According to binary-encounter-Bethe (BEB) theory on G0W0 levels//ωB97X-D3(BJ), gaseous SiHEt (name: ethylhydridosilicon) (remark: not checked against measurements) has an electron-impact total ionization cross section (TICS) at 70 eV of 10.5 Å², an electron-impact total ionization cross section (TICS) at 100 eV of 9.80 Å², an electron-impact total ionization cross section (TICS) at 200 eV of 7.38 Å², an electron-impact total ionization cross section (TICS) at 500 eV of 4.16 Å² and an electron-impact total ionization cross section (TICS) at 1000 eV of 2.48 Å². According to binary-encounter-Bethe (BEB) theory on Hartree-Fock orbitals with an ωB97M-V threshold, gaseous Si(OMe)3(dmae) (name: (2-dimethylaminoethoxy)trimethoxysilane) (remark: not checked against measurements) has an electron-impact total ionization cross section (TICS) at 70 eV of 28.5 Å², an electron-impact total ionization cross section (TICS) at 100 eV of 28.5 Å², an electron-impact total ionization cross section (TICS) at 200 eV of 23.5 Å², an electron-impact total ionization cross section (TICS) at 500 eV of 14.1 Å² and an electron-impact total ionization cross section (TICS) at 1000 eV of 8.65 Å². At the binary-encounter-Bethe (BEB) theory on G0W0 levels//ωB97X-D3(BJ) level, gaseous InHBr (name: bromohydridoindium) (remark: not checked against measurements) shows an electron-impact total ionization cross section (TICS) at 70 eV of 9.47 Å², an electron-impact total ionization cross section (TICS) at 100 eV of 8.94 Å², an electron-impact total ionization cross section (TICS) at 200 eV of 6.96 Å², an electron-impact total ionization cross section (TICS) at 500 eV of 4.12 Å² and an electron-impact total ionization cross section (TICS) at 1000 eV of 2.52 Å². According to binary-encounter-Bethe (BEB) theory on Hartree-Fock orbitals with an ωB97M-V threshold, gaseous GaCl2(hmds) (name: (bis(trimethylsilyl)amido)dichlorogallium) (remark: not checked against measurements) has an electron-impact total ionization cross section (TICS) at 70 eV of 32.7 Å², an electron-impact total ionization cross section (TICS) at 100 eV of 31.8 Å², an electron-impact total ionization cross section (TICS) at 200 eV of 25.1 Å², an electron-impact total ionization cross section (TICS) at 500 eV of 14.8 Å² and an electron-impact total ionization cross section (TICS) at 1000 eV of 8.99 Å². According to binary-encounter-Bethe (BEB) theory on G0W0 levels//ωB97X-D3(BJ), gaseous SiH(NH2) (name: amidohydridosilicon) (remark: not checked against measurements) has an electron-impact total ionization cross section (TICS) at 70 eV of 7.00 Å², an electron-impact total ionization cross section (TICS) at 100 eV of 6.55 Å², an electron-impact total ionization cross section (TICS) at 200 eV of 4.94 Å², an electron-impact total ionization cross section (TICS) at 500 eV of 2.79 Å² and an electron-impact total ionization cross section (TICS) at 1000 eV of 1.67 Å². According to binary-encounter-Bethe (BEB) theory on G0W0 levels//ωB97X-D3(BJ), gaseous RuF2(CO) (name: carbonyldifluororuthenium) (remark: not checked against measurements) has an electron-impact total ionization cross section (TICS) at 70 eV of 10.3 Å², an electron-impact total ionization cross section (TICS) at 100 eV of 10.7 Å², an electron-impact total ionization cross section (TICS) at 200 eV of 9.43 Å², an electron-impact total ionization cross section (TICS) at 500 eV of 6.04 Å² and an electron-impact total ionization cross section (TICS) at 1000 eV of 3.80 Å². According to binary-encounter-Bethe (BEB) theory on G0W0 levels//ωB97X-D3(BJ), gaseous Ga(NHMe) (name: (methylamido)gallium) (remark: not checked against measurements) has an electron-impact total ionization cross section (TICS) at 70 eV of 9.37 Å², an electron-impact total ionization cross section (TICS) at 100 eV of 9.09 Å², an electron-impact total ionization cross section (TICS) at 200 eV of 7.36 Å², an electron-impact total ionization cross section (TICS) at 500 eV of 4.53 Å² and an electron-impact total ionization cross section (TICS) at 1000 eV of 2.85 Å². According to binary-encounter-Bethe (BEB) theory on G0W0 levels//ωB97X-D3(BJ), gaseous Zr(OMe)4(CO) (name: carbonyltetramethoxozirconium) (remark: not checked against measurements) has an electron-impact total ionization cross section (TICS) at 70 eV of 27.3 Å², an electron-impact total ionization cross section (TICS) at 100 eV of 27.2 Å², an electron-impact total ionization cross section (TICS) at 200 eV of 22.4 Å², an electron-impact total ionization cross section (TICS) at 500 eV of 13.6 Å² and an electron-impact total ionization cross section (TICS) at 1000 eV of 8.32 Å². According to binary-encounter-Bethe (BEB) theory on G0W0 levels//ωB97X-D3(BJ), gaseous CClBr (name: bromochloromethylene) (remark: not checked against measurements) has an electron-impact total ionization cross section (TICS) at 70 eV of 9.42 Å², an electron-impact total ionization cross section (TICS) at 100 eV of 8.96 Å², an electron-impact total ionization cross section (TICS) at 200 eV of 6.85 Å², an electron-impact total ionization cross section (TICS) at 500 eV of 3.90 Å² and an electron-impact total ionization cross section (TICS) at 1000 eV of 2.33 Å². At the binary-encounter-Bethe (BEB) theory on G0W0 levels//ωB97X-D3(BJ) level, gaseous Fe(C4H6)(CO)3 (name: (butadiene)tricarbonyliron) (remark: not checked against measurements) shows an electron-impact total ionization cross section (TICS) at 70 eV of 22.7 Å², an electron-impact total ionization cross section (TICS) at 100 eV of 23.0 Å², an electron-impact total ionization cross section (TICS) at 200 eV of 19.5 Å², an electron-impact total ionization cross section (TICS) at 500 eV of 12.2 Å² and an electron-impact total ionization cross section (TICS) at 1000 eV of 7.56 Å². According to binary-encounter-Bethe (BEB) theory on G0W0 levels//ωB97X-D3(BJ), gaseous MoCl2(NH2) (name: amidodichloromolybdenum) (remark: not checked against measurements) has an electron-impact total ionization cross section (TICS) at 70 eV of 15.3 Å², an electron-impact total ionization cross section (TICS) at 100 eV of 14.8 Å², an electron-impact total ionization cross section (TICS) at 200 eV of 11.5 Å², an electron-impact total ionization cross section (TICS) at 500 eV of 6.70 Å² and an electron-impact total ionization cross section (TICS) at 1000 eV of 4.04 Å². According to binary-encounter-Bethe (BEB) theory on G0W0 levels//ωB97X-D3(BJ), gaseous B(SH)3 (name: tris(sulfanyl)borane) (remark: not checked against measurements) has an electron-impact total ionization cross section (TICS) at 70 eV of 14.3 Å², an electron-impact total ionization cross section (TICS) at 100 eV of 13.3 Å², an electron-impact total ionization cross section (TICS) at 200 eV of 9.95 Å², an electron-impact total ionization cross section (TICS) at 500 eV of 5.56 Å² and an electron-impact total ionization cross section (TICS) at 1000 eV of 3.30 Å². According to binary-encounter-Bethe (BEB) theory on G0W0 levels//ωB97X-D3(BJ), gaseous ZnMe2(PMe3) (name: dimethyl(trimethylphosphine)zinc) (remark: not checked against measurements) has an electron-impact total ionization cross section (TICS) at 70 eV of 22.6 Å², an electron-impact total ionization cross section (TICS) at 100 eV of 22.1 Å², an electron-impact total ionization cross section (TICS) at 200 eV of 17.9 Å², an electron-impact total ionization cross section (TICS) at 500 eV of 10.9 Å² and an electron-impact total ionization cross section (TICS) at 1000 eV of 6.75 Å². According to binary-encounter-Bethe (BEB) theory on G0W0 levels//ωB97X-D3(BJ), gaseous TiClI (name: chloroiodotitanium) (remark: not checked against measurements) has an electron-impact total ionization cross section (TICS) at 70 eV of 12.9 Å², an electron-impact total ionization cross section (TICS) at 100 eV of 12.1 Å², an electron-impact total ionization cross section (TICS) at 200 eV of 9.14 Å², an electron-impact total ionization cross section (TICS) at 500 eV of 5.20 Å² and an electron-impact total ionization cross section (TICS) at 1000 eV of 3.12 Å². According to binary-encounter-Bethe (BEB) theory on G0W0 levels//ωB97X-D3(BJ), gaseous TaO2 (name: tantalum dioxide) (remark: not checked against measurements) has an electron-impact total ionization cross section (TICS) at 70 eV of 8.37 Å², an electron-impact total ionization cross section (TICS) at 100 eV of 8.30 Å², an electron-impact total ionization cross section (TICS) at 200 eV of 6.87 Å², an electron-impact total ionization cross section (TICS) at 500 eV of 4.19 Å² and an electron-impact total ionization cross section (TICS) at 1000 eV of 2.58 Å². At the binary-encounter-Bethe (BEB) theory on G0W0 levels//ωB97X-D3(BJ) level, gaseous PCl2(OtBu) (name: (tert-butoxy)dichlorophosphine) (remark: not checked against measurements) shows an electron-impact total ionization cross section (TICS) at 70 eV of 23.0 Å², an electron-impact total ionization cross section (TICS) at 100 eV of 22.3 Å², an electron-impact total ionization cross section (TICS) at 200 eV of 17.5 Å², an electron-impact total ionization cross section (TICS) at 500 eV of 10.2 Å² and an electron-impact total ionization cross section (TICS) at 1000 eV of 6.14 Å². At the binary-encounter-Bethe (BEB) theory on G0W0 levels//ωB97X-D3(BJ) level, gaseous Ru(PF3)3 (name: tris(trifluorophosphine)ruthenium) (remark: not checked against measurements; a ground state's spin is unsure) shows an electron-impact total ionization cross section (TICS) at 70 eV of 23.0 Å², an electron-impact total ionization cross section (TICS) at 100 eV of 24.0 Å², an electron-impact total ionization cross section (TICS) at 200 eV of 21.3 Å², an electron-impact total ionization cross section (TICS) at 500 eV of 13.7 Å² and an electron-impact total ionization cross section (TICS) at 1000 eV of 8.63 Å². At the binary-encounter-Bethe (BEB) theory on G0W0 levels//ωB97X-D3(BJ) level, gaseous Be(OH) (name: hydroxoberyllium) (remark: not checked against measurements) shows an electron-impact total ionization cross section (TICS) at 70 eV of 4.12 Å², an electron-impact total ionization cross section (TICS) at 100 eV of 3.98 Å², an electron-impact total ionization cross section (TICS) at 200 eV of 3.17 Å², an electron-impact total ionization cross section (TICS) at 500 eV of 1.89 Å² and an electron-impact total ionization cross section (TICS) at 1000 eV of 1.16 Å². According to binary-encounter-Bethe (BEB) theory on Hartree-Fock orbitals with an ωB97M-V threshold, gaseous NiF (name: nickel monofluoride) (remark: not checked against measurements) has an electron-impact total ionization cross section (TICS) at 70 eV of 4.54 Å², an electron-impact total ionization cross section (TICS) at 100 eV of 4.87 Å², an electron-impact total ionization cross section (TICS) at 200 eV of 4.70 Å², an electron-impact total ionization cross section (TICS) at 500 eV of 3.38 Å² and an electron-impact total ionization cross section (TICS) at 1000 eV of 2.25 Å². According to binary-encounter-Bethe (BEB) theory on Hartree-Fock orbitals with an ωB97M-V threshold, gaseous MgCpPh (name: (cyclopentadienyl)(phenyl)magnesium) (remark: not checked against measurements) has an electron-impact total ionization cross section (TICS) at 70 eV of 26.2 Å², an electron-impact total ionization cross section (TICS) at 100 eV of 25.2 Å², an electron-impact total ionization cross section (TICS) at 200 eV of 19.7 Å², an electron-impact total ionization cross section (TICS) at 500 eV of 11.4 Å² and an electron-impact total ionization cross section (TICS) at 1000 eV of 6.89 Å². At the binary-encounter-Bethe (BEB) theory on G0W0 levels//ωB97X-D3(BJ) level, gaseous PdBr2 (name: palladium dibromide) (remark: not checked against measurements) shows an electron-impact total ionization cross section (TICS) at 70 eV of 14.6 Å², an electron-impact total ionization cross section (TICS) at 100 eV of 14.0 Å², an electron-impact total ionization cross section (TICS) at 200 eV of 11.1 Å², an electron-impact total ionization cross section (TICS) at 500 eV of 6.49 Å² and an electron-impact total ionization cross section (TICS) at 1000 eV of 3.93 Å². According to binary-encounter-Bethe (BEB) theory on G0W0 levels//ωB97X-D3(BJ), gaseous VO(NH2)2 (name: diamidooxovanadium) (remark: not checked against measurements) has an electron-impact total ionization cross section (TICS) at 70 eV of 11.0 Å², an electron-impact total ionization cross section (TICS) at 100 eV of 11.0 Å², an electron-impact total ionization cross section (TICS) at 200 eV of 9.21 Å², an electron-impact total ionization cross section (TICS) at 500 eV of 5.66 Å² and an electron-impact total ionization cross section (TICS) at 1000 eV of 3.49 Å². At the binary-encounter-Bethe (BEB) theory on G0W0 levels//ωB97X-D3(BJ) level, gaseous Pd(O2CH) (name: (formato)palladium) (remark: not checked against measurements) shows an electron-impact total ionization cross section (TICS) at 70 eV of 11.9 Å², an electron-impact total ionization cross section (TICS) at 100 eV of 12.0 Å², an electron-impact total ionization cross section (TICS) at 200 eV of 10.1 Å², an electron-impact total ionization cross section (TICS) at 500 eV of 6.32 Å² and an electron-impact total ionization cross section (TICS) at 1000 eV of 3.92 Å². According to binary-encounter-Bethe (BEB) theory on G0W0 levels//ωB97X-D3(BJ), gaseous Hf(SiCl3)(NMe2)3 (name: tris(dimethylamido)(trichlorosilyl)hafnium) (remark: not checked against measurements) has an electron-impact total ionization cross section (TICS) at 70 eV of 44.4 Å², an electron-impact total ionization cross section (TICS) at 100 eV of 42.7 Å², an electron-impact total ionization cross section (TICS) at 200 eV of 33.3 Å², an electron-impact total ionization cross section (TICS) at 500 eV of 19.2 Å² and an electron-impact total ionization cross section (TICS) at 1000 eV of 11.6 Å². According to binary-encounter-Bethe (BEB) theory on G0W0 levels//ωB97X-D3(BJ), gaseous SiCl2(NH2) (name: amidodichlorosilicon) (remark: not checked against measurements) has an electron-impact total ionization cross section (TICS) at 70 eV of 12.7 Å², an electron-impact total ionization cross section (TICS) at 100 eV of 12.1 Å², an electron-impact total ionization cross section (TICS) at 200 eV of 9.32 Å², an electron-impact total ionization cross section (TICS) at 500 eV of 5.32 Å² and an electron-impact total ionization cross section (TICS) at 1000 eV of 3.19 Å². According to binary-encounter-Bethe (BEB) theory on G0W0 levels//ωB97X-D3(BJ), gaseous OsH4 (name: osmium tetrahydride) (remark: not checked against measurements) has an electron-impact total ionization cross section (TICS) at 70 eV of 8.85 Å², an electron-impact total ionization cross section (TICS) at 100 eV of 8.42 Å², an electron-impact total ionization cross section (TICS) at 200 eV of 6.54 Å², an electron-impact total ionization cross section (TICS) at 500 eV of 3.80 Å² and an electron-impact total ionization cross section (TICS) at 1000 eV of 2.29 Å². At the binary-encounter-Bethe (BEB) theory on G0W0 levels//ωB97X-D3(BJ) level, gaseous Co(NH2)2 (name: diamidocobalt) (remark: not checked against measurements) shows an electron-impact total ionization cross section (TICS) at 70 eV of 9.95 Å², an electron-impact total ionization cross section (TICS) at 100 eV of 9.96 Å², an electron-impact total ionization cross section (TICS) at 200 eV of 8.48 Å², an electron-impact total ionization cross section (TICS) at 500 eV of 5.40 Å² and an electron-impact total ionization cross section (TICS) at 1000 eV of 3.41 Å². According to binary-encounter-Bethe (BEB) theory on Hartree-Fock orbitals with an ωB97M-V threshold, gaseous Pt(OH)(acac) (name: (acetylacetonato)(hydroxo)platinum) (remark: not checked against measurements) has an electron-impact total ionization cross section (TICS) at 70 eV of 20.8 Å², an electron-impact total ionization cross section (TICS) at 100 eV of 20.9 Å², an electron-impact total ionization cross section (TICS) at 200 eV of 17.4 Å², an electron-impact total ionization cross section (TICS) at 500 eV of 10.6 Å² and an electron-impact total ionization cross section (TICS) at 1000 eV of 6.54 Å². According to binary-encounter-Bethe (BEB) theory on Hartree-Fock orbitals with an ωB97M-V threshold, gaseous VCl3(NHtBu) (name: (tert-butylamido)trichlorovanadium) (remark: not checked against measurements; its ionization threshold is unsure) has an electron-impact total ionization cross section (TICS) at 70 eV of 23.4 Å², an electron-impact total ionization cross section (TICS) at 100 eV of 22.9 Å², an electron-impact total ionization cross section (TICS) at 200 eV of 18.4 Å², an electron-impact total ionization cross section (TICS) at 500 eV of 10.9 Å² and an electron-impact total ionization cross section (TICS) at 1000 eV of 6.61 Å². At the binary-encounter-Bethe (BEB) theory on G0W0 levels//ωB97X-D3(BJ) level, gaseous Pt(OH) (name: hydroxoplatinum) (remark: not checked against measurements) shows an electron-impact total ionization cross section (TICS) at 70 eV of 9.81 Å², an electron-impact total ionization cross section (TICS) at 100 eV of 9.61 Å², an electron-impact total ionization cross section (TICS) at 200 eV of 7.84 Å², an electron-impact total ionization cross section (TICS) at 500 eV of 4.74 Å² and an electron-impact total ionization cross section (TICS) at 1000 eV of 2.91 Å². According to binary-encounter-Bethe (BEB) theory on G0W0 levels//ωB97X-D3(BJ), gaseous Zr(SiH3)Cl3 (name: trichloro(silyl)zirconium) (remark: not checked against measurements) has an electron-impact total ionization cross section (TICS) at 70 eV of 19.1 Å², an electron-impact total ionization cross section (TICS) at 100 eV of 18.1 Å², an electron-impact total ionization cross section (TICS) at 200 eV of 13.8 Å², an electron-impact total ionization cross section (TICS) at 500 eV of 7.83 Å² and an electron-impact total ionization cross section (TICS) at 1000 eV of 4.68 Å². At the binary-encounter-Bethe (BEB) theory on G0W0 levels//ωB97X-D3(BJ) level, gaseous VMe3 (name: trimethylvanadium) (remark: not checked against measurements) shows an electron-impact total ionization cross section (TICS) at 70 eV of 14.9 Å², an electron-impact total ionization cross section (TICS) at 100 eV of 14.4 Å², an electron-impact total ionization cross section (TICS) at 200 eV of 11.4 Å², an electron-impact total ionization cross section (TICS) at 500 eV of 6.74 Å² and an electron-impact total ionization cross section (TICS) at 1000 eV of 4.09 Å².